r2SCAN on HSE06 geometries predicts that a vacancy–N defect pair (VB–NB) in h-BN (at the measured lattice, charge +1, spin 1, about C2v symmetry, nucleus: B with 3 N at 1.43 to 1.47 Å, 2.51 Å from the atom with the most spin, mean of 2 alike) has a C_Q(¹¹B) of 3.54 MHz and a N↑ − N↓ in the atom's Voronoi cell of 0.021 electrons.